LAK gives InGa2Sb3 (Cm, #8) (remark: doubtful: it includes the strain energy of another functional's geometry) an energy relative to the Cm ordering with 44% unlike pairs of 1.250 meV per atom.
GLLB-SC gives WSeTe (P-6m2, #187) (+1% biaxial strain in the (0001) plane) a m_e* of 0.44 m₀.
GGA-PBEsol gives ZrSnS2Se2 (C2, #5) (+3% uniaxial strain along [010], other dimensions held) (remark: doubtful: it relaxed to a cell whose proportions differ from the given one's by over 8%) an E_strained − E_unstrained of 1.994 meV per atom and an axial stress under uniaxial loading (tensile positive) of 0.786 GPa.
DFT-LDA predicts that Cs3BrI2 (P4/mmm, #123) (+1.5% biaxial strain in the (001) plane, other dimensions held) has a harmonic average of the effective mass of holes over crystal directions of 1.087 m₀, an E_strained − E_unstrained of 2.494 meV per atom and an average in-plane normal stress (+ tensile, − compressive) of 0.626 GPa.
GFN1-xTB (tight binding) predicts that ordered InP0.5As0.5 (Pmn2_1, #31) (+1% uniaxial strain along [100]) has a volume of 27.3 Å³ per atom.
GGA-PBE predicts that SrCaNi4As4 (C2/m) (+3% uniaxial strain along [100], other dimensions held) has a D(E) averaged from about 0.2 eV below to about 0.2 eV above E_F of 0.558 states/eV per atom.
vdW-DF-C09 predicts that CuCo7 (P4/mmm, #123) has a net spin moment of 1.42 μ_B/atom.
GGA-PBEsol gives SrScB4C4 (P4/m, #83) (-3% uniaxial strain along [110], other dimensions held) a D(E) averaged from about 0.2 eV below to about 0.2 eV above E_F of 0.118 states/eV per atom, an E_strained − E_unstrained of 15.50 meV per atom and an axial stress under uniaxial loading (tensile positive) of -16.39 GPa.
HSE06@PBE predicts that BiBr3 (P6_322, #182) (-1.5% biaxial strain in the (0001) plane) has a theoretical band gap of 2.51 eV.
GGA-PBE gives WHf3O8 (Cmmm, #65) (on the lattice of WTi3O8) (remark: doubtful) a D(E) averaged from about 0.4 eV below to about 0.4 eV above E_F of 0.414 states/eV per atom.
GGA-PBE gives LiCuBr2 (Pmn2_1, #31) (remark: doubtful: it includes the strain energy of another functional's geometry) a ΔH_f of -0.97 eV per atom.
revPBE gives Hf3Mo3C2N4 (P3m1, #156) (+1.5% biaxial strain in the (11-20) plane, other dimensions held) a D(E) averaged from about 0.4 eV below to about 0.4 eV above E_F of 0.412 states/eV per atom.
GGA-PBE gives YScAlN3 (Pmmm, #47) an a of 3.177 Å, a cell parameter along the b axis of 4.663 Å, a unit-cell parameter c of 9.548 Å, a crystallographic density D_x of 4.763 g/cc and an average nearest-neighbor distance of 2.195 Å.
MACE-MPA-0 (machine-learned potential) predicts that Th2Cu (I4/mcm, #140) has a second-order elastic constant C44 of 27.59 GPa, a polycrystalline Poisson's ratio ν (Hill average) of 0.352, an isotropic aggregate V_P of 2.911 km/s, a transverse wave speed c_T in a polycrystalline solid of 1.392 km/s and a Debye temperature from elastic constants of 157.2 K.
B3PW91 gives CsCl-type TlBr (Pm-3m, #221) a theoretical band gap of 2.67 eV. When it is measured, the band gap is 2.68 eV (CsCl type).
HSE06@PBE gives Ge3Si3N8 (P-6) (-3% uniaxial strain along [11-20]) a theoretical band gap of 4.79 eV.
GGA-PBEsol gives ThIr2 (Fd-3m) a bulk modulus B of 225 GPa.
r2SCAN meta-GGA gives Sr3ZrHfTiO9 (Amm2) (-1.5% biaxial strain in the (100) plane) an E_strained − E_unstrained of 7.616 meV per atom and an average in-plane normal stress (+ tensile, − compressive) of -6.087 GPa.
GGA-PBE gives GeHfO4 (Cmmm) (-2.4% uniaxial strain along [001]) a lowest zone-center optical phonon frequency (negative if imaginary) of 132.4 cm^-1.
PET-OMat-S (machine-learned potential) predicts that TiTaWCo9 (P3m1, #156) (+1.2% uniaxial strain along [0001]) has an E_strained − E_unstrained of 2.169 meV per atom and an axial stress under uniaxial loading (tensile positive) of 4.797 GPa.
PET-OMat-S (machine-learned potential) predicts that Y3Sc2AlN6 (P3m1, #156) (+2.4% uniaxial strain along [11-20], other dimensions held) has an E_strained − E_unstrained of 6.892 meV per atom and an axial stress under uniaxial loading (tensile positive) of 7.144 GPa.
PET-MAD-S 1.6 (machine-learned potential) predicts that TiNi (P4/nmm) (at 7.5 GPa) has a H − H(P-6m2) of -177.3 meV per atom.
HSE06 hybrid DFT predicts that Sc2Zn3Sb4 (P-43m, #215) (at 1 GPa) has a theoretical minimum direct band gap of 1.629 eV.
PET-OMAD-S (machine-learned potential) predicts that ScInAlN3 (P3m1, #156) (+0.5% biaxial strain in the (0001) plane) has an E_strained − E_unstrained of 0.778 meV per atom and an average in-plane normal stress (+ tensile, − compressive) of 2.317 GPa.